Compound & Space group & Functional & Remark & Result \\
\hline
Cu3CsO4 & Cmmm & DFT (r2SCAN) & - & shear modulus 25 GPa; Young's modulus 65 GPa \\
Os2Ti5O2 & P4/mmm & DFT (r2SCAN) & - & largest atomic moment 0.78 μB; lead of parallel spins over the best other order -120 meV per magnetic atom \\
TaAlYb2O6 & P2_1/c & DFT (r2SCAN) & with spin-orbit coupling & energy above competing phases 47 meV/atom \\
Au2TaTi2B4 & P2_1/m & DFT (r2SCAN) & - & energy of formation -0.76 eV per atom \\
Cd2HgTe2Se & Cmc2_1 & r2SCAN+rVV10 & - & calculated band gap 0.57 eV \\
Mo2NbO8 & Cm & r2SCAN+rVV10 & - & energy of formation -2.35 eV per atom \\
HfMg2Te4 & Cmmm & r2SCAN+rVV10 & - & density 6.03 g/cm³; energy above competing phases 54 meV/atom; cohesive energy 3.86 eV/atom \\
Hf2MgN3 & Pnma & DFT (r2SCAN) & - & volume 11.2 Å³ per atom \\